the reaction CH2CH(CH)O* + O* → CH2CH(C)O* + OH* on Mo(111)
functional: harmonic transition-state theory on r²SCAN+rVV10//rev-vdW-DF2
remark: the same calculation in rev-vdW-DF2 missed its lab check on barriers
log10 of the forward rate constant in site⁻¹ s⁻¹ at 200 °C and unit coverages: 2.0
log10 of the forward rate constant in site⁻¹ s⁻¹ at 300 °C and unit coverages: 4.0
log10 of the forward rate constant in site⁻¹ s⁻¹ at 400 °C and unit coverages: 5.4
log₁₀(k_−1/s⁻¹), reverse step, per site with θ = 1 for each reacting adsorbate, T = 300 °C: 2.5

amorphous 4:1:1 indium-gallium-zinc oxide, O atom (bonded to 2 In, 1 Ga and 1 Zn; 2.45 Å from the defect) at interstitial H (charge -1; as H on metal; nearest metals Zn at 1.8 Å, In at 1.8 Å, In at 2.8 Å, Ga at 2.9 Å and In at 3.0 Å)
functional: r²SCAN
remark: such values missed their lab check; a learned potential made the glass; usually not the lowest form at this charge
NQCC C_Q for ¹⁷O: 2.14 MHz
EFG asymmetry parameter η: 0.34